DFT results

glassy InGaZnO4, Ga atom (with a share of the trapped electrons; neighbours O at 1.84, 1.87 and 1.88 Å; nearest metal In at 2.63 Å; 5.1 Å from the defect) at interstitial H (charge -1; as a hydroxyl; nearest metals Zn at 2.3 Å, Ga at 2.3 Å, In at 2.6 Å, Ga at 2.7 Å and Ga at 3.2 Å) / DFT-r2SCAN (remark: not checked against measurements; a learned potential made the glass; it may ionize in a larger cell; metals trap two of the electrons, and in HSE06 such forms are almost never as stable as charge +1; includes a lasting rearrangement of the glass; without the cell's charged background, about 0.2 eV higher per unit of positive charge; with the core hole its sign may differ) / initial-state chemical shift of the Ga 1s binding energy from its mean in the defect-free film -0.28 eV / initial-state gallium 1s core-electron binding energy minus that of the same atom without the defect -0.14 eV